rhombohedral MgTi$_{3}$V$_{9}$O$_{16}$ [R$\bar{3}$m, #166] by r2SCAN+U -> bulk modulus B 162 GPa
monoclinic LiVTe$_{2}$ [C2/m, #12] by r²SCAN -> bulk modulus B 42 GPa
orthorhombic Be$_{4}$O$_{2}$(CON$_{2}$) [Amm2, #38] by r²SCAN -> bulk modulus B 211 GPa
tetragonal Ca$_{2}$La$_{2}$Cu$_{3}$O$_{8}$ [I4/mmm, #139] by r2SCAN+U -> bulk modulus B 142 GPa
orthorhombic HfTiCr$_{2}$Mn$_{2}$ [Imm2, #44] by r²SCAN -> bulk modulus B 90 GPa
monoclinic Rh$_{2}$Nb$_{4}$O$_{15}$ [C2/c, #15] by r²SCAN -> bulk modulus B 127 GPa
tetragonal MnAl$_{3}$ [I4/mmm, #139] by r²SCAN -> bulk modulus B 80 GPa
orthorhombic Fe$_{2}$Co$_{4}$AlGe [Amm2, #38] by r²SCAN -> bulk modulus B 206 GPa
orthorhombic Fe$_{3}$BO$_{6}$ [Pnma, #62] by r2SCAN+U -> bulk modulus B 197 GPa
trigonal Co$_{3}$Se$_{4}$ [P$\bar{3}$1m, #162] by r²SCAN -> bulk modulus B 79 GPa
triclinic Cu$_{2}$B$_{2}$O$_{5}$ [P$\bar{1}$, #2] by r2SCAN+U -> bulk modulus B 102 GPa
BaO [F-43m] by r²SCAN -> bulk modulus B 53 GPa [observed: BaO (Fm-3m): bulk modulus = 70.7 GPa (298 K, adiabatic)]
hexagonal Zr$_{2}$Fe$_{3}$Al [P6$_{3}$/mmc, #194] by GGA-PBEsol -> bulk modulus B 164 GPa
tetragonal KFeO$_{2}$ [I$\bar{4}$2d, #122] by r²SCAN -> bulk modulus B 60 GPa
hexagonal Cr$_{3}$TaS$_{8}$ [P$\bar{6}$m2, #187] by r²SCAN -> bulk modulus B 34 GPa
tetragonal Fe$_{4}$CoPd$_{3}$Al$_{8}$ [I4/mmm, #139] by r2SCAN+rVV10 -> bulk modulus B 150 GPa
hexagonal LiCr$_{2}$Re$_{2}$F$_{15}$ [P6$_{3}$22, #182] by r2SCAN+U -> bulk modulus B 29 GPa
monoclinic Li$_{22}$Co$_{11}$O$_{20}$F$_{4}$ [C2, #5] by r2SCAN+U -> bulk modulus B 106 GPa
monoclinic Fe$_{2}$Ti$_{2}$O$_{7}$ [C2/m, #12] by r2SCAN+U -> bulk modulus B 208 GPa
cubic Zn$_{2}$Co$_{3}$IrS$_{8}$ [P$\bar{4}$3m, #215] by r²SCAN -> bulk modulus B 118 GPa
CaFe6O10 [P-1] by r2SCAN+U -> bulk modulus B 145 GPa
Nb8Fe7IrSb8 [F-43m] by r²SCAN -> bulk modulus B 180 GPa
monoclinic TiTcO$_{4}$ [C2/m, #12] by r²SCAN -> bulk modulus B 224 GPa
cubic Pt$_{2}$CuBe [Fm$\bar{3}$m, #225] by GGA-PBEsol -> bulk modulus B 231 GPa